Simulation summary

## hexagonal Ni3AuCu2 (P6/mmm, #191)
GGA-PBEsol results
density of states within about 0.2 eV of the Fermi level: 1.046 states/eV per atom
spin polarisation near the Fermi level: -44.42 %
largest spin moment on one atom: 0.330 μB

## hexagonal BaRh2Sn (P6_3/mmc, #194)
r²SCAN results
density of states within about 0.2 eV of the Fermi level: 0.645 states/eV per atom

## monoclinic Ag2Te2S (C2/m, #12)
r²SCAN results
density of states within about 0.2 eV of the Fermi level: 0.430 states/eV per atom

## tetragonal Y4LuP5 (I4/m, #87), biaxially strained by +3% in the (001) plane
HSE results
density of states within about 0.2 eV of the Fermi level: 0.036 states/eV per atom

## cubic HfPt3 (Pm-3m, #221), lattice parameters set to CrPt3 values
rev-vdW-DF2 results
density of states within about 0.2 eV of the Fermi level: 0.076 states/eV per atom
shear modulus (Hill average): 164.7 GPa
Young's modulus (Hill average): 431.4 GPa
elastic constant C11: 542.1 GPa
elastic constant C12: 295.8 GPa
elastic constant C44: 200.0 GPa

## monoclinic Sc2FeC2 (C2/m, #12)
MGGAC results
density of states within about 0.2 eV of the Fermi level: 0.538 states/eV per atom
spin polarisation near the Fermi level: -12.81 %
largest spin moment on one atom: 2.092 μB

## orthorhombic HfZrCuAuSn4 (Pmm2, #25)
GGA-PBEsol results
density of states within about 0.2 eV of the Fermi level: 0.472 states/eV per atom

## Nb2Ni3 (I4/mmm)
GGA-PBEsol results
density of states within about 0.2 eV of the Fermi level: 1.196 states/eV per atom

## orthorhombic Ta6V2Pd (Immm, #71)
r2SCAN+SOC results
density of states within about 0.2 eV of the Fermi level: 0.851 states/eV per atom

## tetragonal Ba3ScPt4 (P4/mmm, #123)
r²SCAN results
density of states within about 0.2 eV of the Fermi level: 0.283 states/eV per atom
shear modulus (Hill average): 20.88 GPa
Young's modulus (Hill average): 56.56 GPa
elastic constant C11: 103.7 GPa
elastic constant C12: 41.06 GPa
elastic constant C13: 42.29 GPa

## Sr2Pd3CuBi4 (P-4m2), -2.4% uniaxial strain along [100], other dimensions held
GGA-PBEsol results
density of states within about 0.2 eV of the Fermi level: 0.439 states/eV per atom
energy relative to the unstrained cell: 3.220 meV/atom
uniaxial stress, positive in tension: -2.047 GPa

## hexagonal Ta6FeP2 (P-62m, #189)
AM05 results
density of states within about 0.2 eV of the Fermi level: 0.698 states/eV per atom

## A15 V3Sn, biaxially strained by -0.5% in the (111) plane
GGA-PBEsol results
remark: doubtful: the average over energy may be far from the value at the Fermi level itself, and can even change the other way
density of states within about 0.2 eV of the Fermi level: 1.594 states/eV per atom

## orthorhombic RuCo4Ni3 (Pmm2, #25)
BLYP results
density of states within about 0.2 eV of the Fermi level: 1.238 states/eV per atom
spin polarisation near the Fermi level: -34.80 %
largest spin moment on one atom: 1.677 μB

## cubic Pt7Co (Fm-3m, #225)
optB86b-vdW results
density of states within about 0.2 eV of the Fermi level: 1.574 states/eV per atom
spin polarisation near the Fermi level: -27.72 %
largest spin moment on one atom: 2.068 μB

## tetragonal Hf6ZrTiN2 (P4/mmm, #123)
r2SCAN+D3(BJ) results
density of states within about 0.2 eV of the Fermi level: 0.813 states/eV per atom